r²SCAN + Boltzmann transport with a constant mean free path run on NbOsTe4 (Pmn21), r2SCAN structure, axes a < b < c (remark: this method missed its lab check; without dispersion, so weakly bound layers or chains may lie too far apart; so anisotropic that a polycrystal's value can lie far from the mean) finished: Hall carrier concentration nH at 295 K (from the magnitude of the mean RH) = 0.317 ×10²² cm⁻³, ratio of Hall mobility to mean free path (in nm) at 295 K = 3.36 cm²/Vs